crystal; space group; case; theory; remark; result
Pca2₁ HfO2 with Y on 3.12% and V on 3.12% of the cation sites; -; σ = 0, single SQS configuration, Hf30YVO64; r2SCAN+rVV10; -; "ρ 10.165 g/cc; effective polar phonon frequency 292 cm-1"
amorphous SiO2 with 4.1 OH per nm²; -; "reaction O-H* + O-P(NMe2)2* → (O)2P(NMe2)* + HNMe2 (later ligand exchange; following O-H* + P(NMe2)3 → O-P(NMe2)2* + HNMe2; the grafted P is bonded to one O of the surface), 1.45 nm² cell"; r2SCAN+rVV10; "not checked against measurements; one patch of a glass that a learned potential made"; "reaction energy ΔE with the products at infinite separation 0.47 eV; energy change to the adsorbed products, before desorption -0.40 eV; energy required to desorb the gaseous product 0.88 eV"
clean Ta(110) surface; -; "C atom (in C2H5Al; bonded to 3 H and Al) of reacted AlMe2Cl (split into C2H5Al (on Ta), H (on Ta) and Cl (on Ta)), adsorbed at an areal density of 0.81/nm²"; PBEsol ΔSCF on r2SCAN+rVV10 geometries; "its lab check passed, but had no case like this; other products may be lower; a charge-transfer final state, so the main line may lie higher"; C 1s binding energy (referenced to the Fermi level, calibrated to one measured line) 283.65 eV
fluorinated rutile TiO2(110), with 5.2 terminal F and 5.2 bridging F per nm²; -; etch step *TiF + HCl(g) → *TiF-Cl + H (on 1 O) (HCl splitting its H-Cl bond), 1.15 nm² cell; HSE06-D3(BJ)//r2SCAN+rVV10; "not checked against measurements; sensitive to the slab's thickness; the surface is metastable, as it has a lower form"; "adsorption energy of the reactant in the initial state, negative when bound -0.25 eV; reaction energy referenced to the separated reactants 1.22 eV"
interstitial C near the polar-face SiO2/4H-SiC interfaces, model 3; -; SiO2/4H-SiC interface #2 (C-face, (000-1)), 5.0 Å on the amorphous SiO2 side, neighbours 1 O + 1 Si for q = +2 and 1 O + 2 Si for q = -2; TASK; "one site in one model; a metastable level in HSE06; includes a wider rearrangement of the stack; not converged with the cell's size; the same calculation in HSE06 missed its lab check"; E(+2/+1) − E_V in terms of the 4H-SiC valence band edge 0.02 eV
excess fluorine atom in a-W64B20N16; -; single cell, bottleneck of the minimum-barrier percolating pathway, d(W) = 2.02, 2.07, 2.31, 2.41 Å, no zero-point correction; PBEsol on rescaled r2SCAN geometries; "not checked against measurements; a cell of the glass isn't fully settled; the settled glass's own saddles weren't calculated, which makes the barrier unsure; a most stable site has a host atom moved to another place, and a lower one may have been missed; an unconverged hop may be higher; for H in metallic glasses such barriers are mostly above the measured ones; a learned potential made the glass"; diffusion barrier 2.78 eV
initially bare W(110), after adding 14.2 F per nm²; -; one impact of a neutral 25 eV Ar atom, incident along the normal, aimed at a point 0.1 Å from the middle of the widest gap between the top atoms, on a line that passes 1.92 Å from F 1.6 Å above the top and 1.74 Å from F 1.2 Å above the top, slab at 0 K; r2SCAN molecular dynamics; one trajectory, not a mean; "E_kin of the remaining atoms at the final time step (162 fs) 6.51 eV; ΔPE at the last time step (162 fs) 8.56 eV; cumulative energy removed by heat-bath damping at the end of the run (t = 162 fs) 0.89 eV"
one Re atom adsorbed on Si(111) with each topmost Si atom capped by a single F; -; -; r2SCAN+rVV10; an idealized termination; "nearest Si neighbor distance in the transition-state geometry of the most favorable hop 2.22 Å; adatom height at the transition state of the easiest hop, relative to the clean surface's outermost atom -0.59 Å; unsigned Hirshfeld spin moment of the adatom in the transition state for the easiest hop 0.90 Bohr magnetons"
α-Al2O3; R-3c, no. 167; Cr on the Al site, charge -2, spin 5/2, about C3 symmetry, nucleus: Al with 6 O at 1.80 to 2.10 Å, 2.87 Å from the atom with the most spin, mean of 3 alike; r2SCAN on HSE06 geometries; the isotropic part lacks core polarization; "isotropic ²⁷Al HFCC 0.52 MHz; axial part b of the aluminum-27 hyperfine interaction (A∥ = A_iso + 2b) 0.77 MHz"
cubic In2O3; -; Pd on the In site, charge 0, spin 1/2, on the In site with 6 O at a mean 2.18 Å, about Ci symmetry; DD-PBE0 on HSE06 geometries; -; "summed spin population Σρ(In) 0.01 electrons; summed spin population Σρ(O) 0.35 electrons; summed spin population Σρ(Pd) 0.64 electrons"
CuAl2; I4/mcm; randomly placed Mg atoms on Al sites, 11.9 per 100 lattice sites, or 18% of the Al sites; PBEsol; -; "root mean square deviation (RMSD) of atomic positions from the lattice sites 0.09 Å; largest eigenvalue of the strain tensor relative to the volume-matched perfect crystal, in any cell, accurate to within 2 points 1.0 %"
Rh; Fm-3m, no. 225; atomic F_ads on the (111) face, surface: vicinal (332) (unreconstructed), step: B (close-packed, triangular microfacet), terrace width: 12.3 Å, coverage: 1 F/8.0 Å of step, adsorption site: mid-terrace, coordination: 2 Rh_terrace; PBEsol; "not checked against measurements; on a coarse k-mesh; may be a saddle"; energy above the most favorable binding site at the terrace center 0.20 eV
Ce-alloyed polar Pca2₁ HfO2 with Ce on 12.5% of cation sites; -; (111) epitaxial film, biaxial strain of 0%, alloy modelled by one Hf28Ce4O64 SQS, spatially uniform switching where the spacer layers turn polar and the polar layers turn into spacers; r2SCAN+rVV10; another path to the same state is lower; "cell volume per cation at the saddle point 35.44 Å^3; calculated bandgap (at the transition state) 2.42 eV"
amorphous InGaZnO4 with 6.9 OH per nm²; -; "band of the symmetric Mo-O stretch of O bonded to Ga and Mo (mixed with the Ga-O stretch of O bonded to Ga and Mo; one mode per cell) at the reacting site after the step O-H* + O-MoO2Cl* → (O)2MoO2* + HCl (earlier: MoO2Cl2 binds at O-H and loses Cl as HCl), 1.2 nm² cell"; PBEsol; "not checked against measurements; one small patch, and a learned potential made the glass; the product may have lower forms"; surface-normal component of the infrared intensity per cell 24 km/mol
hydroxylated monoclinic HfO2(-111), with 2.3 terminal OH and 2.3 bridging OH per nm²; -; band of the antisymmetric Hf-O stretch of OH bonded to two Hf (one mode per cell) at the reacting site after the step O-H* + HfI4 → O-HfI3* + HI, 1.3 nm² cell; PBEsol; "such values missed their lab check in r2SCAN+rVV10; the product may have lower forms; less sure, as it couples to atoms that were held"; harmonic frequency 461 cm-1
inward diffusion of P at the Si-terminated hexagonal MoSi2(10-11) surface; -; 1.4 P atoms/nm², from its most stable site on the surface to that up to 2.15 Å deep; BEEF-vdW on rescaled rev-vdW-DF2 geometries; "not checked against measurements; the saddle leads to a state with a displaced host atom"; overall activation barrier E_a (not ZPE-corrected) 4.61 eV
gaseous SnMe3(dmae); -; name: (2-dimethylaminoethoxo)trimethyltin; G0W0@ωB97X-D3(BJ)//ωB97X-D3(BJ); -; binding energy of the occupied level numbered 1 from the HOMO, degenerate sets counted once 8.7 eV
bare β-Si3N4(0001); -; "C atom (bonded to 3 H and N; C-N 1.49 Å) of intact adsorbed Zr(NEtMe)4, coverage 0.67 per nm²"; r2SCAN ΔSCF on r2SCAN+rVV10 geometries; "its lab check passed, but had no case like this; the surface is metastable, as it has a lower form; partly dissociated, with a bond stretched by over 18%"; C 1s core-level binding energy (CLBE, from the surface's pre-adsorption vacuum level, aligned to one measured peak) 290.46 eV
Mo solute at the Σ7(321)[-111] STGB of fcc Ir; -; areal solute density 1/0.83 nm⁻²; r2SCAN; this method missed its lab check; segregation energy at the most stable site, relative to a substitutional site in bulk Ir (negative = favorable segregation) -0.01 eV
diamond-cubic Ge; Fd-3m; As on Ge's site next to Si on Ge's site, at the measured lattice, charge +1, C3v symmetry, local vibrational mode: the 2nd highest of 2, mainly a stretch of As-Si; RPBE; -; ω_harm (64-site cell, 1 k-point) 354 cm-1
zinc-blende ZnS; F-43m, no. 216; vacancy-Al pair (V_{S}–Al_{Zn}), lowest-energy configuration for each charge state; HSE06; "the pair may not be bound; not checked against measurements"; "hydrostatic strain-induced shift in formation energy for charge state q = +3 at ΔV/V = -1.5%, with E_F at the valence band maximum 208 meV; hydrostatic strain-induced shift in formation energy for charge state q = +3 at ΔV/V = +1.5%, with E_F at the valence band maximum -207 meV; change in defect formation energy at -2% biaxial strain in the (001) plane, most favorable orientation, charge state +3, Fermi level at the VBM 367 meV; change in defect formation energy at +2% biaxial strain in the (001) plane, most favorable orientation, charge state +3, Fermi level at the VBM 28 meV; change in defect formation energy at -1% strain under uniaxial stress along [110] for charge state +3, most favorable orientation, Fermi level at the VBM 174 meV; change in defect formation energy at +1% strain under uniaxial stress along [110] for charge state +3, most favorable orientation, Fermi level at the VBM 9 meV"
single Co adatom on the Al(111) surface whose outermost layer is one-quarter Ta; -; -; r2SCAN+rVV10; "this method missed its lab check on metal adatoms; the adatom is metastable, as it's lower once it enters or rearranges the surface; functionals disagree on its spin; the added element's arrangement is assumed"; adsorption energy relative to the free atom (negative = bound) -3.230 eV
product complex of the gas-phase protolysis Sc(MeCp)3 + CH3OH → Sc(CH3O)(MeCp)2 + MeCpH; -; "singlet; MeCpH: 1-methylcyclopentadiene"; ωB97X-D3(BJ); -; "ΔS(298 K, 1 bar) relative to separated reactants -133.9 J/(mol K); Σq_Hirshfeld (atoms of reactant 1) 0.22 e"
Si DB (N_3 back-bonds) with added H near the Si3N4/GaN(1-100) interface; -; 4.5 Å into the a-Si3N4 from interface 1; r2SCAN; "one site in one model; shallow levels aren't counted; a lower structure may be missing"; "stable charge state at the VBM of GaN 2 e; stable charge state for the Fermi level at the GaN conduction band minimum 0.00 e"
amorphous indium gallium zinc oxide with an atomic ratio of In:Ga:Zn = 2:1:3; -; "O atom (neighbours Zn at 1.87 Å (which has 3 O), Zn at 1.98 Å (4 O), Zn at 2.04 Å (4 O), Zn at 2.07 Å (5 O); 2.93 Å from the defect) at an O vacancy (charge +2; the missing O was bonded to 2 Ga and 1 Zn; nearest metals Ga at 1.4 Å, Zn at 2.2 Å, Ga at 2.5 Å, Zn at 2.7 Å and Zn at 2.8 Å)"; r2SCAN with a full core hole; "such values missed their lab check; a learned potential made the glass; includes a lasting rearrangement of the glass"; "ΔE_onset (O K-edge XAS, relative to the same atom without the defect) 0.21 eV; O K-edge XAS centroid shift vs. the same atom in the defect-free structure -0.40 eV"
amorphous ternary oxide containing gallium and zinc in a mole ratio of 1 to 1; -; Ga atom (bonded to 4 O at 1.82 to 1.87 Å), pristine, quenched model 3; LAK on r2SCAN geometries; "such values missed their lab check; a learned potential made the glass; the sign means little, as η is near 1"; nuclear quadrupole coupling constant C_Q of ⁷¹Ga 12.2 MHz
hydroxylated rutile SnO2(110), with 4.7 terminal OH and 4.7 bridging OH per nm²; -; ordered monolayer of the aminosilane C22H49NSi (O-H* + R-SiMe2(NMe2) → O-SiMe2R* + HNMe2, R = octadecyl), areal density 3.11 nm⁻², 2-molecule supercell; optB88-vdW on rev-vdW-DF2 geometries; "not checked against measurements; sensitive to the slab's thickness"; ΔE_rxn per molecule (vs uncoated surface + gas, negative if favourable) -2.37 eV
H3O⁺-mediated hydrolytic cleavage of the Si-O linkage in Si(CH2Cl)(CH3)2-OSiH3, a cluster model for a silylated oxide or low-k dielectric film, in water; -; 1 M etchant, +3 explicit H2O, direct reaction, no adduct formed; ωB97M-V/C-PCM//B3LYP-D4; "this method missed its lab check; the change with temperature is unreliable; probably too high, as the hydronium must stay beside the bond"; "base-10 logarithm of the per-bond Eyring rate in s⁻¹ at 80 °C and an etchant concentration of 1 mol L⁻¹ -3.6; base-10 logarithm of the per-bond Eyring rate in s⁻¹ at 160 °C and an etchant concentration of 1 mol L⁻¹ -2.0"
a-Ga2O3; -; "O atom (bonded to 2 Ga; 1.68 Å from the defect) at interstitial H (charge -1; as a hydroxyl; nearest metals Ga at 2.5 Å, Ga at 2.5 Å, Ga at 2.7 Å, Ga at 3.2 Å and Ga at 3.2 Å)"; r2SCAN; "not checked against measurements; a learned potential made the glass; metals trap two of the electrons; without the cell's charged background, about 0.2 eV higher per unit of positive charge; with the core hole its sign may differ"; "initial-state O 1s core-level binding energy shift relative to the O average in the defect-free film -0.66 eV; initial-state O 1s core-level binding energy shift relative to the same atom in the defect-free structure 0.09 eV"
gaseous SnCl2(py); -; name: dichloro(pyridine)tin; binary-encounter-Bethe (BEB) theory on G0W0 levels//ωB97X-D3(BJ); not checked against measurements; "ionization rate constant K_iz for Maxwellian electrons at T_e = 2 eV 8.9e-16 m³/s; ionization rate constant K_iz for Maxwellian electrons at T_e = 3 eV 6.7e-15 m³/s; ionization rate constant K_iz for Maxwellian electrons at T_e = 5 eV 4e-14 m³/s; ionization rate constant K_iz for Maxwellian electrons at T_e = 10 eV 1.9e-13 m³/s"
reaction Al(CH3CH(CH2)CH3)(dmap)* → Al(CH3CH(CH2)CH3)* + dmap* on Al/Cu-terminated η2-CuAl(001) (axes b < c < a); -; dmap: 1-dimethylamino-2-propoxide; harmonic transition-state theory on RPBE//rev-vdW-DF2; DFT didn't follow the whole path; "log₁₀ of the forward rate constant k_f (s⁻¹) at 200 °C -1.3; log₁₀ of the forward rate constant k_f (s⁻¹) at 300 °C 1.2; log₁₀ of the forward rate constant k_f (s⁻¹) at 400 °C 3.0; log10 k_b (s⁻¹ per site, unit coverages) at 300 °C 2.6"
(111) crystal plane of beta-phase PbF2, as a surface; -; ligand transfer F* + AlCl(CH3)2 → Cl* + AlF(CH3)2, which hands Cl to a top Pb atom (originally bonded to 7 F), 1.35 nm² supercell; ωB97M-V//r2SCAN+rVV10; not checked against measurements; ΔE of the deepest bound state found vs. the separated reactants -2.46 eV